Simulation summary

hybrid DFT (HSE06) gives a Be_Zr center in HfZrO4 (space group P21, No. 4) (ordered phase of the alloy) (remark: the host's gap may be too narrow) a (+3/+2) level relative to the valence band maximum of 0.93 eV, a (+3/+2) level's depth below the conduction band minimum of 4.81 eV, a (+2/-2) level relative to the valence band maximum of 1.31 eV and a (+2/-2) level's depth below the conduction band minimum of 4.43 eV.

r2SCAN+rVV10 with HSE06 band edges + a hydrogenic model with r2SCAN's band mass gives an Er_Mo center in 3R-MoS2 (remark: the carriers may be the host's own; this method missed its lab check; 4f levels left out) a (0/-1) level relative to the valence band maximum of 0.08 eV and a (0/-1) level's depth below the conduction band minimum of 1.34 eV.

hybrid DFT (HSE06) gives a Cr_Ti center in tetragonal SrTiO3 (spin-polarized, total moment 0 μB at charge state +2 and 1 μB at charge state +1) (remark: the same atoms are lower as another defect; depends on the cell's size; the host itself traps this carrier about as well; may include a distortion of the host itself) a (+2/+1) level relative to the valence band maximum of 0.58 eV and a (+2/+1) level's depth below the conduction band minimum of 2.78 eV.

DFT (r2SCAN) predicts that the N_O-Ta_Hf associate in ferroelectric orthorhombic HfO2 (energetically preferred configuration in each charge state) (remark: not checked against measurements) has a (0/-1) level relative to the valence band maximum of 4.32 eV, a dε(0/-1)/dP, referenced to the VBM of 20 meV/GPa and a pressure coefficient of the energy separation from the (0/-1) level up to the CBM of -9 meV/GPa.

r2SCAN+rVV10 predicts that Nb_Se point defect in suspended monolayer 2H-MoSe2 (remark: such values missed their lab check) has a (+1/0) level relative to the valence band maximum of 0.72 eV, a (+1/0) level's depth below the conduction band minimum of 0.85 eV, a (+1/0) charge transition level relative to the vacuum level of -4.86 eV, a (0/-1) level relative to the valence band maximum of 1.67 eV, a (0/-1) level's depth below the conduction band minimum of -0.10 eV and a (0/-1) charge transition level relative to the vacuum level of -3.91 eV.

DD-r2SCAN gives the C_N-H_i associate in beta-Si3N4 (3-coordinate N site, mean N–Si bond length 1.74 Å, spin-only moments 1 μB (charge -1) and 0 μB (charge -2), charge -2 in a higher-lying local minimum) (remark: one charge is never the lowest (negative U); the pair isn't bound at some charges) a (-1/-2) level relative to the valence band maximum of 6.09 eV and a (-1/-2) level's depth below the conduction band minimum of 0.86 eV.

DD-PBE0 on r2SCAN geometries gives an extra Y atom in hydrogenated amorphous carbon (a-C:H) with 36% H (mean over cells' lowest sites) (remark: not checked against measurements; the glass is a bond-switching model; an electronic state is unsure; charge or spin leaves the guest in some cells) a (+2/+1) level relative to the valence band maximum of 0.03 eV.

hybrid DFT (HSE06) predicts that a C_i center in orthorhombic perovskite PbZrO3 (space group Pbam, No. 55) (remark: a lower state may be missing; the host's gap is unsure; this method missed its lab check) has a (+4/-2) level relative to the valence band maximum of 2.58 eV and a (+4/-2) level's depth below the conduction band minimum of 1.35 eV.